DFT results

1. HfCu₃Te₄ in P4̄3m: r2SCAN+rVV10 imaginary part of the interband dielectric function at 3 eV 12, imaginary part of the interband dielectric function at 5 eV 7.4
2. In₅Rh₂ in C2/m: r2SCAN imaginary part of the interband dielectric function at 0.5 eV 59, imaginary part of the interband dielectric function at 0.75 eV 42, imaginary part of the interband dielectric function at 1 eV 36, imaginary part of the interband dielectric function at 1.25 eV 32, imaginary part of the interband dielectric function at 1.5 eV 30, imaginary part of the interband dielectric function at 2 eV 20
3. Bi₂Sc₃Te in C2/m: r2SCAN+rVV10 imaginary part of the interband dielectric function at 0.5 eV 4.4, imaginary part of the interband dielectric function at 0.75 eV 7.1, imaginary part of the interband dielectric function at 1 eV 8.5, imaginary part of the interband dielectric function at 1.25 eV 9.5, imaginary part of the interband dielectric function at 1.5 eV 10, imaginary part of the interband dielectric function at 2 eV 12
4. Au₄Ca₃ in R3̄: r2SCAN imaginary part of the interband dielectric function at 3 eV 6.0, imaginary part of the interband dielectric function at 5 eV 4.8